DFT results

TaNb3Fe8 (R3m), Al substituting for Fe (site 2 of 4), 1 in 32
functional: r²SCAN
substitutional energy: -0.80 eV

CsKC2 (Pnma), (010) surface, 11.7 Å film
functional: HSE06
average nearest-neighbor distance: 2.143 Å
slab thickness between the outermost nuclei: 8.979 Å
shortest interatomic distance: 1.256 Å

GaAl₄N₂As₃ (R3m, rhombohedral), (11-20) face, 3.7 Å film
functional: HISS
remark: doubtful: the cells may differ in a second way, such as a distortion that only some of them made, so their differences needn't come from the stated change
ionization energy: 6.12 eV

Pd2Si (P4/nmm), (100) surface, 5.6 Å film
functional: PBEsol
surface formation energy: 1.56 J/m²

monoclinic barium carbonate, neutral copper at an interstitial site, 40-atom cell
functional: SCAN+rVV10
total magnetization of the cell: 1 μB
largest local magnetic moment (spin contribution): 0.368 μB

MgCu2SiS4 (Pmn21), Pb substituting for Cu, 1 in 8
functional: mBEEF
remark: doubtful: it includes the strain energy of another functional's geometry
substitutional energy: 2.57 eV

FeAl₂Cd₄ (C2/m, monoclinic)
functional: WC
density of states within about 0.4 eV of the Fermi energy: 0.509 states/eV per atom
spin polarization ratio near the Fermi energy: -33.91 %
largest local magnetic moment (spin contribution): 1.426 μB

ZrNbFe2Co2 (Imm2)
functional: PBEsol
volume: 12.9 Å^3/atom

Mg₂Hg₃Zn₂SbTe₆ (P1, triclinic), middle pair
functional: r2SCAN+D4
remark: doubtful: the cells may differ in a second way, such as a distortion that only some of them made, so their differences needn't come from the stated change
calculated largest spacing between adjacent energy levels near the Fermi level: 0.643 eV

BeCuAgCl₄ (I-4, tetragonal)
functional: PBEsol
static εr: 6.3

Ga₃BNAs₃ (P1, triclinic), neutral hydrogen at an interstitial site, 32-atom cell, from the pure elements
functional: LDA
remark: doubtful: it includes the strain energy of another functional's geometry
formation energy E_f: -0.59 eV

Mn5Si3-type pentaniobium trisilicide, arsenic at the niobium position (8-fold site), 1 in 20
functional: GAM
density of states within about 0.4 eV of the Fermi energy: 0.692 states/eV per atom

MgAg₂TiSe₄ (I-4, tetragonal), neutral vacancy on the selenium sublattice, 32-atom cell, from the pure elements
functional: HSE06
remark: doubtful: it includes the strain energy of another functional's geometry
formation energy E_f: 3.09 eV

Hf₂NbAl (P4/mmm, tetragonal), neutral niobium on the aluminum site, 32-atom cell, from the pure elements
functional: PBEsol
formation energy E_f: 1.57 eV

ZrTa₂AlC₂ (P6₃/mmc, hexagonal), niobium at the zirconium position, 1 in 8
functional: r²SCAN
substitutional energy: 0.71 eV

Ir3Zn7 (C2/m), (010) surface, 7.7 Å film
functional: SevenNet-l3i5 (machine-learned potential)
surface formation energy: 1.22 J/m²